compound & space group & system & method & remark & result \\
\hline
MgZn5Te6 & P3m1 & tellurium-site antimony (site 5 of 6), 1-in-18 replacement & DFT-PBEsol & - & substitution energy E_sub 1.50 eV \\
LaMnFeSi2 & I-4m2 & neutral antisite silicon on the manganese sublattice, supercell size: 25 atoms & DFT-r2SCAN & - & average outward breathing displacement of the defect's nearest neighbours 0.030 Å; maximum host-atom displacement 0.031 Å \\
A15 Nb3Ge & - & niobium-site sodium, 1-in-24 replacement & DFT-HSE06 & - & D(E) averaged from about 0.4 eV below to about 0.4 eV above EF 0.698 states/eV per atom \\
NiAu3As8 & R-3 & - & DFT-HSE06 & - & heat of formation -0.04 eV/atom \\
MgGeF4 & P1 & - & HSEsol & doubtful & hole eff. mass (directional harmonic avg.) 2.963 m₀ \\
Pd5Au4Ag2 & P-1 & silver-site copper, 1-in-6 replacement & DFT-r2SCAN & - & lattice parameter a 4.898 Å; length of lattice vector b 4.927 Å; length of lattice vector c 7.473 Å; average distance from the dopant site to its 12 nearest neighbors 2.797 Å; change in average atomic volume -0.929 % \\
Al3PAs2 & Imm2 & - & WC & - & mean atomic volume 22.4 Å3/atom \\
MgCd2ZnSe4 (11-20) surface & P3m1 & slab thickness = 6.3 Å & DFT-HSE06 & - & calculated direct gap Eg,dir 2.949 eV \\
V2Ni9Ga & P4/mmm & - & DFT-PBEsol & doubtful & maximum spin magnetic moment on a single atom 0.141 Bohr magnetons \\
Al3PAsSb & C2221 & - & DFT (LDA) & doubtful & electron band mass 0.30 m₀ \\
SrSnF6 & R-3 & Al substituting for Sn, 1 in 4 & DFT-PBEsol & - & substitution energy E_sub -0.53 eV \\
Sc5ZrP6 (010) surface & C2/m & slab thickness = 5.6 Å & DFT-r2SCAN & - & E_surf 1.72 J/m² \\
WMoAl2 & P4mm & neutral antisite tungsten on the molybdenum sublattice, supercell size: 32 atoms & DFT-r2SCAN & - & D(E) averaged from about 0.4 eV below to about 0.4 eV above EF 0.478 states/eV per atom \\
breyite (CaSiO3) & - & calcium-site strontium (site 1 of 3), 1-in-6 replacement & DFT-r2SCAN & - & lattice parameter a 6.732 Å; length of lattice vector b 6.781 Å; length of lattice vector c 9.519 Å; average distance from the dopant site to its 6 nearest neighbors 2.518 Å; change in average atomic volume 3.225 % \\
SiBiSe3 & R-3 & - & r2SCAN+D3(BJ) & - & lattice parameter a 6.794 Å; length of lattice vector c 20.50 Å \\
ReSi5N8 & P1 & far pair & AK13 & - & total magnetization of the cell 2 Bohr magnetons; maximum spin magnetic moment on a single atom 0.889 Bohr magnetons \\
MoGeSi & P4/nmm & (100) surface, 6.8 Å film & DFT (LDA) & doubtful: it includes the strain energy of another functional's geometry & E_surf 2.35 J/m² \\
NaAgAl2Se4 & I-4 & - & DFT-r2SCAN & doubtful: the cell and its end members may not have kept one structure & mixing enthalpy with respect to I-42d AgAlSe2 and I-42d NaAlSe2 12.10 meV atom⁻¹ \\
hexagonal WC & P-6m2 & carbon-site silicon, x_Si = 25% & DFT-r2SCAN & - & D(E) averaged from about 0.4 eV below to about 0.4 eV above EF 0.230 states/eV per atom \\
MnCu3Al6 (11-20) surface & P3m1 & slab thickness = 6.1 Å & DFT-HSE06 & - & calculated Eg 0.00 eV \\
Li2TlAsSe4 & I-42m & - & DFT-HSE06 & doubtful & hole eff. mass (directional harmonic avg.) 0.458 m₀ \\
In3Ga3N4As2 & Cm & neutral Ga-on-In antisite (next to 1 N), 36-atom cell & DFT-PBEsol & - & D(E) averaged from about 0.4 eV below to about 0.4 eV above EF 0.084 states/eV per atom \\
VPd & - & slab cut parallel to the (001) plane, roughly 12 Å in thickness, outermost Pd sites occupied by Ag & DFT-PBEsol & - & mean NN distance 2.601 Å; thickness t measured between outermost atomic centres 10.64 Å; shortest interatomic distance between a substituted site and the remainder of the film 2.772 Å \\
Ir3Rh3TiAl & Fmmm & - & DFT-r2SCAN & - & average distance from Ti to its 12 nearest neighbors 2.711 Å \\